Computed values

Formula	System	Functional	Remark	Result
Nb2O5 in the amorphous state	one N2 molecule, guest stationary in the most stable position of one cell, its centre 2.73 Å from the nearest atom of the empty glass, nearest guest–host pair N–O at 2.66 Å	r²SCAN+rVV10	a learned potential made the glass	Bader charge of the molecule -0.03 e; bond length in the molecule 1.112 Å; largest displacement of an atom of the glass 0.14 Å; strain energy of the glass 0.09 eV
amorphous La2Si2O7	one N2 molecule, at one cell's bottleneck, centred 1.9 Å from the nearest atom of the undisturbed glass, closest contact N to O 2.39 Å, at the transition state	r²SCAN+rVV10	a learned potential made the glass; bonds of the glass change; what the saddle joins is unconfirmed; a lower path may be missing; the top is approximate, as no saddle converged	Bader charge of the molecule -0.15 e; bond length in the molecule 1.123 Å; largest displacement of an atom of the glass 0.88 Å; strain energy of the glass 0.86 eV; strain energy that stays once the gas is removed 0.03 eV
amorphous HfAl2O5	one H2 molecule, at one cell's lowest site, centred 2.29 Å from the nearest atom of the undisturbed glass, closest contact H to O 2.01 Å, at rest	r²SCAN+rVV10	a learned potential made the glass; for the intact gas, which may also react with the glass	Bader charge of the molecule -0.03 e; bond length in the molecule 0.745 Å; largest displacement of an atom of the glass 0.07 Å; strain energy of the glass 0.05 eV
silicon-rich a-SiN:H ([H] = 13 at.%, cell composition Si52N56H16)	one H2 molecule, energetically preferred site in one glass model, centered 2.48 Å from the nearest atom of the unperturbed network, closest approach H–H at 2.20 Å, guest at rest	r²SCAN+rVV10	the glass is a bond-switching model	Bader charge of the molecule -0.01 e; bond length in the molecule 0.748 Å; largest displacement of an atom of the glass 0.67 Å; strain energy of the glass 0.00 eV